| compound | symmetry | method | average κL at 300 K [W/m·K] | phonon thermal conductivity κph in the plane normal to c at 300 K [W/m·K] | κL,c(300 K) [W/m·K] | mean κ_lat of the monoisotopic crystal at T = 300 K [W/m·K] |
|---|---|---|---|---|---|---|
| KNaCu2Te2 | P-3m1 | r2SCAN | 2.360 | 3.174 | 0.733 | 2.386 |